Task: estimate the r2SCAN+rVV10 with HSE06 band edges result for Fm-3m NiSi2(110) on Cmc21 SrBi2Ta2O9(100) (remark: this method failed a lab check: a barrier's change between two metals on one substrate).
Answer: barrier height ΦBn 0.64 eV and barrier height ΦBp 3.10 eV